When monoclinic GdBiO4 (space group P21/c, No. 14) is calculated with PBEsol, the Θ_D (elastic) is 361.1 K. When a neutral vacancy on the Ni sublattice in tetragonal Mg4RhNi (space group P4/mmm, No. 123) (24-atom cell) is calculated with r²SCAN, the DOS near E_F (about ±0.4 eV) is 0.400 states/eV per atom. We ran MACE-MPA-0 (machine-learned potential) on tetragonal HfZrMoZn (space group P4mm, No. 99) and found that its compression modulus is 117 GPa. When monoclinic Tl2ReBr6 (space group C2/m, No. 12) is calculated with HSE06 (remark: not the ground state), the harmonic average of the effective mass of holes over crystal directions is 1.308 m0 and the maximum local spin moment is 2.221 Bohr magnetons.